Crystal; Symmetry; Theory; Remark; Result; observed
BiCu2SbS4; Cm; hybrid DFT (HSE06); -; calculated minimum vertical gap between the valence and conduction bands 1.61 eV; -
zinc monoxide; Pmmn, No. 59; hybrid DFT (HSE06); -; calculated minimum vertical gap between the valence and conduction bands 2.65 eV; ZnO (adamantine, P63mc): band gap 3.3 eV (300 K)
Li2CdSe2; P42/nmc, No. 137; hybrid DFT (HSE06); -; "calculated minimum vertical gap between the valence and conduction bands 2.48 eV; calculated fundamental gap including spin–orbit effects 2.34 eV"; -
LiCaN; Pnma, No. 62; hybrid DFT (HSE06); -; calculated minimum vertical gap between the valence and conduction bands 2.42 eV; -
Nb2Mo2O11; P21/c, No. 14; hybrid DFT (HSE06); -; calculated minimum vertical gap between the valence and conduction bands 3.23 eV; -
copper(II) metavanadate; Cmmm, No. 65; hybrid DFT (HSE06); -; "calculated minimum vertical gap between the valence and conduction bands 3.74 eV; density ρ 3.17 g/cc; energy relative to the most stable decomposition products 22 meV/atom"; -
Y2MoN4; Pnma, No. 62; hybrid DFT (HSE06); -; "calculated minimum vertical gap between the valence and conduction bands 3.16 eV; calculated fundamental gap including spin–orbit effects 3.15 eV; density ρ 5.15 g/cc; energy relative to the most stable decomposition products -88 meV/atom"; -
K2LaSb3O10; P23; hybrid DFT (HSE06); -; calculated minimum vertical gap between the valence and conduction bands 2.57 eV; -
BaSrCu4O4; I-4m2, No. 119; HSEsol; -; "calculated minimum vertical gap between the valence and conduction bands 2.86 eV; calculated fundamental gap including spin–orbit effects 2.80 eV; density ρ 5.95 g/cc; energy relative to the most stable decomposition products 9 meV/atom"; -
MgTiMoO6; P3; DFT (r2SCAN); -; calculated minimum vertical gap between the valence and conduction bands 3.29 eV; -
WPN; Pnma, No. 62; hybrid DFT (HSE06); -; "calculated minimum vertical gap between the valence and conduction bands 1.32 eV; calculated fundamental gap including spin–orbit effects 0.52 eV; density ρ 10.37 g/cc; energy relative to the most stable decomposition products 75 meV/atom"; -
CaAl4SnSi4O16; P-3, No. 147; hybrid DFT (HSE06); -; calculated minimum vertical gap between the valence and conduction bands 5.30 eV; -
Be2AsBr; Pna21; hybrid DFT (HSE06); -; "calculated minimum vertical gap between the valence and conduction bands 3.69 eV; calculated fundamental gap including spin–orbit effects 3.35 eV"; -
Bi8In3IrTa4O28; P1, No. 1; hybrid DFT (HSE06); -; "calculated minimum vertical gap between the valence and conduction bands 2.41 eV; calculated fundamental gap including spin–orbit effects 1.85 eV; density ρ 8.93 g/cc; energy relative to the most stable decomposition products 23 meV/atom"; -
GeW2TeSe4; P3, No. 143; hybrid DFT (HSE06); -; "calculated minimum vertical gap between the valence and conduction bands 1.72 eV; calculated fundamental gap including spin–orbit effects 1.43 eV"; -
BeThN2; Pna21; DFT (r2SCAN); -; calculated minimum vertical gap between the valence and conduction bands 1.85 eV; -
Ba4CuAgBi2; P4/mmm; hybrid DFT (HSE06); -; "calculated minimum vertical gap between the valence and conduction bands 0.82 eV; calculated fundamental gap including spin–orbit effects 0.23 eV"; -
GeSiTe; Cmcm, No. 63; hybrid DFT (HSE06); -; "calculated minimum vertical gap between the valence and conduction bands 0.17 eV; calculated fundamental gap including spin–orbit effects 0.16 eV"; -
Mg5BeAl8Si6C15; Cmcm, No. 63; DFT (LDA); -; calculated minimum vertical gap between the valence and conduction bands 2.07 eV; -
Ba2Zr2SeS5; Pmc21, No. 26; r²SCAN+rVV10; -; calculated minimum vertical gap between the valence and conduction bands 1.20 eV; -
ErCuO2; P63/mmc, No. 194; hybrid DFT (HSE06); 4f levels left out; "calculated minimum vertical gap between the valence and conduction bands 4.07 eV; calculated fundamental gap including spin–orbit effects 3.95 eV"; -
CdTeO4; Pbcn; hybrid DFT (HSE06); -; calculated minimum vertical gap between the valence and conduction bands 2.91 eV; -
Ba3Cu3Sc3InO12; I222, No. 23; r²SCAN+U; -; calculated minimum vertical gap between the valence and conduction bands 2.38 eV; -
Be13BCl5F24; Cm, No. 8; DFT (r2SCAN); -; calculated minimum vertical gap between the valence and conduction bands 5.54 eV; -
Na2Ir(OH)6; P-1, No. 2; hybrid DFT (HSE06); -; calculated minimum vertical gap between the valence and conduction bands 2.19 eV; -
InSb3O6; P-1, No. 2; hybrid DFT (HSE06); -; "calculated minimum vertical gap between the valence and conduction bands 3.41 eV; density ρ 4.75 g/cc"; -
Ba3In2As4; Pnnm, No. 58; HSEsol; -; "calculated minimum vertical gap between the valence and conduction bands 0.70 eV; density ρ 5.48 g/cc; energy relative to the most stable decomposition products -20 meV/atom"; -
CuAlMo2O8; P-1; hybrid DFT (HSE06); -; "calculated minimum vertical gap between the valence and conduction bands 3.75 eV; calculated fundamental gap including spin–orbit effects 3.57 eV"; -
calcium zirconium trioxide; R-3, No. 148; hybrid DFT (HSE06); -; calculated minimum vertical gap between the valence and conduction bands 6.56 eV; -
calcium tantalum gallium silicate; P321, No. 150; r²SCANh; -; "calculated minimum vertical gap between the valence and conduction bands 5.81 eV; density ρ 4.66 g/cc; energy relative to the most stable decomposition products 3 meV/atom"; density 4.63 g/cm³ (langasite type, single crystal, 298 K)
Bi2GaZrVO9; P1, No. 1; r²SCAN+rVV10; -; calculated minimum vertical gap between the valence and conduction bands 2.06 eV; -
aluminum orthotantalate; I-4m2, No. 119; hybrid DFT (HSE06); -; calculated minimum vertical gap between the valence and conduction bands 4.06 eV; -